{"compound": "Na3CeSc2S6", "space_group": "C2/m", "method": "DFT (r2SCAN)", "separation of the two highest valence bands in the VBM spin channel [eV]": 1.99, "absolute energy difference between the majority- and minority-spin VBMs [eV]": 1.96}
{"compound": "monoclinic As2 O7 Sr1 Zn1", "space_group": "P21/c", "method": "DFT (r2SCAN)", "magnitude of CQ(Zn) [MHz]": 16.7, "frequency of the uppermost Zn NQR line [MHz]": 4.62}
{"compound": "Fe2Al13", "space_group": "P-1", "method": "DFT (r2SCAN)", "D(EF) [per eV per atom]": 0.37}
{"compound": "Ba3In8Al3", "space_group": "C2/m", "method": "DFT (r2SCAN)", "interband ε2 at 0.5 eV": 74, "interband ε2 at 0.75 eV": 54, "interband ε2 at 1 eV": 40, "interband ε2 at 1.25 eV": 31, "interband ε2 at 1.5 eV": 30, "interband ε2 at 2 eV": 24}
{"compound": "orthorhombic Cu4 Si4 Y2 Zr1", "space_group": "Immm", "method": "DFT (r2SCAN)", "absorption cross section per particle volume (C_abs/V) for a small sphere immersed in water, 400 to 700 nm [μm²/μm³]": 12, "absorption cross section per particle volume (C_abs/V) for a small sphere immersed in water, 700 to 1350 nm [μm²/μm³]": 5.6}
{"compound": "triclinic F4 H2 K1", "space_group": "P-1", "method": "r²SCAN+rVV10", "atomic volume [A^3/atom]": 12.2}
{"compound": "Na4LiCe3O8", "space_group": "R-3m", "method": "r²SCAN+U", "Fermi-level DOS projected onto Ce 5d orbitals (per eV per Ce atom)": 0.011, "Fermi-level DOS projected onto Ce 4f orbitals (per eV per Ce atom)": 2.68, "Fermi-level DOS projected onto O 2p orbitals (per eV per O atom)": 0.007}
{"compound": "tetragonal Fe1 Pd1 Rh1 V1", "space_group": "P4mm", "method": "DFT (r2SCAN)", "largest sphere-integrated spin magnetisation [Bohr magnetons]": 3.34}
{"compound": "antifluorite K2Te", "method": "hybrid DFT (HSE06)", "calculated bandgap energy [eV]": 3.00}
{"compound": "tetragonal Al2 P1 Sb1", "space_group": "P-4m2", "method": "r²SCAN+rVV10", "formation enthalpy [eV per atom]": -0.41}
{"compound": "trigonal Ba1 Bi1 O6 Ta1", "space_group": "P-31c", "method": "DFT (r2SCAN)", "Vzz(Ba) [×10²¹ V/m²]": -3.26, "Ba-site field-gradient asymmetry parameter": 0.00, "magnitude of CQ(Ba) [MHz]": 18.6, "frequency of the uppermost Ba NQR line [MHz]": 9.29, "Vzz(Bi) [×10²¹ V/m²]": 4.97, "Bi-site field-gradient asymmetry parameter": 0.00}
{"compound": "orthorhombic Bi1 F1 O6 Ta2", "space_group": "Imma", "method": "DFT (r2SCAN)", "mean Bader atomic volume of bismuth [Å³]": 17.3, "mean Bader atomic volume of tantalum [Å³]": 9.0, "mean Bader atomic volume of oxygen [Å³]": 14.5, "mean Bader atomic volume of fluorine [Å³]": 17.4}
{"compound": "cubic Cl8 Mn1 Rb6", "space_group": "Fm-3m", "method": "r²SCAN+U+rVV10", "electron density-of-states effective mass [mₑ]": 0.32, "NC (300 K) [cm⁻³]": 4.4e+18, "gap to the next-higher conduction band in the same spin channel [eV]": 1.78, "energy separation to the opposite-spin conduction band minimum [eV]": 0.20, "hole effective mass [mₑ]": 46, "m*_DOS,h [mₑ]": 14}
{"compound": "orthorhombic Ag2 Ir1 Zn8", "space_group": "Immm", "method": "DFT (r2SCAN)", "absorption cross section per particle volume (C_abs/V) for a small sphere immersed in water, 400 to 700 nm [μm²/μm³]": 15, "absorption cross section per particle volume (C_abs/V) for a small sphere immersed in water, 700 to 1350 nm [μm²/μm³]": 4.4}
{"compound": "cubic Fe1 N1", "space_group": "F-43m", "method": "DFT (r2SCAN)", "net spin moment [μB per atom]": 0.00}
{"compound": "CoRuIr", "space_group": "Imm2", "method": "DFT (r2SCAN)", "net spin moment [μB per atom]": 0.46}